Calculated properties

r2SCAN predicts that CrPt9Al2 (P4/mmm) (remark: metallic, and in good metals electrons carry most of the heat) has a ratio of bulk modulus to shear modulus of 2.63, a vl of 4.58 km/s, a transverse speed of sound of 2.30 km/s, an average elastic wave velocity vm of 2.58 km/s, a characteristic Debye temperature Θ of 313 K and a minimal lattice thermal conductivity (k_min) of 0.85 W/m-K.
r2SCAN predicts that LaMnFeC2 (I-4m2) (remark: metallic, and in good metals electrons carry most of the heat) has a ratio of bulk modulus to shear modulus of 1.92, a vl of 6.16 km/s, a transverse speed of sound of 3.41 km/s, an average elastic wave velocity vm of 3.80 km/s, a characteristic Debye temperature Θ of 486 K and a minimal lattice thermal conductivity (k_min) of 1.3 W/m-K.
r2SCAN predicts that AgInGe2O6 (C2/c) has a ratio of bulk modulus to shear modulus of 2.73, a vl of 5.00 km/s, a transverse speed of sound of 2.48 km/s, an average elastic wave velocity vm of 2.78 km/s, a characteristic Debye temperature Θ of 352 K and a minimal lattice thermal conductivity (k_min) of 1.0 W/m-K.
r2SCAN predicts that Na2BaPa2O7 (I4/mmm) has a ratio of bulk modulus to shear modulus of 1.93, a vl of 4.84 km/s, a transverse speed of sound of 2.68 km/s, an average elastic wave velocity vm of 2.98 km/s, a characteristic Debye temperature Θ of 350 K and a minimal lattice thermal conductivity (k_min) of 0.88 W/m-K.
r2SCAN+rVV10 predicts that Rb2Hg2PdBr8 (C2/m) has a ratio of bulk modulus to shear modulus of 2.12, a vl of 2.24 km/s, a transverse speed of sound of 1.21 km/s, an average elastic wave velocity vm of 1.35 km/s, a characteristic Debye temperature Θ of 127 K and a minimal lattice thermal conductivity (k_min) of 0.26 W/m-K.
r2SCAN predicts that Zr2CuP (P21/m) (remark: metallic, and in good metals electrons carry most of the heat) has a ratio of bulk modulus to shear modulus of 1.67, a vl of 6.39 km/s, a transverse speed of sound of 3.69 km/s, an average elastic wave velocity vm of 4.09 km/s, a characteristic Debye temperature Θ of 473 K and a minimal lattice thermal conductivity (k_min) of 1.2 W/m-K.
r2SCAN predicts that normal spinel MgIn2O4 has a ratio of bulk modulus to shear modulus of 2.27, a vl of 6.30 km/s, a transverse speed of sound of 3.32 km/s, an average elastic wave velocity vm of 3.71 km/s, a characteristic Debye temperature Θ of 473 K and a minimal lattice thermal conductivity (k_min) of 1.3 W/m-K.
r2SCAN gives Hf4ZnPN2 (P-6m2) (remark: metallic, and in good metals electrons carry most of the heat) a ratio of bulk modulus to shear modulus of 1.50, a vl of 5.29 km/s, a transverse speed of sound of 3.14 km/s, an average elastic wave velocity vm of 3.48 km/s, a characteristic Debye temperature Θ of 419 K and a minimal lattice thermal conductivity (k_min) of 1.1 W/m-K.
r2SCAN predicts that Pd2AuZn5 (I4/mmm) (remark: metallic, and in good metals electrons carry most of the heat) has a ratio of bulk modulus to shear modulus of 3.96, a vl of 4.08 km/s, a transverse speed of sound of 1.77 km/s, an average elastic wave velocity vm of 2.00 km/s, a characteristic Debye temperature Θ of 244 K and a minimal lattice thermal conductivity (k_min) of 0.71 W/m-K.
r2SCAN gives SrCaMgSi2O7 (P21) a ratio of bulk modulus to shear modulus of 2.09, a vl of 6.77 km/s, a transverse speed of sound of 3.66 km/s, an average elastic wave velocity vm of 4.08 km/s, a characteristic Debye temperature Θ of 513 K and a minimal lattice thermal conductivity (k_min) of 1.4 W/m-K.
r2SCAN gives Na3Nd(BO3)2 (P21/c) a ratio of bulk modulus to shear modulus of 2.22, a vl of 5.41 km/s, a transverse speed of sound of 2.87 km/s, an average elastic wave velocity vm of 3.21 km/s, a characteristic Debye temperature Θ of 414 K and a minimal lattice thermal conductivity (k_min) of 1.2 W/m-K.
r2SCAN predicts that Ce2Co3Ge5 (Ibam) (remark: metallic, and in good metals electrons carry most of the heat) has a ratio of bulk modulus to shear modulus of 1.58, a vl of 4.92 km/s, a transverse speed of sound of 2.88 km/s, an average elastic wave velocity vm of 3.19 km/s, a characteristic Debye temperature Θ of 372 K and a minimal lattice thermal conductivity (k_min) of 0.91 W/m-K.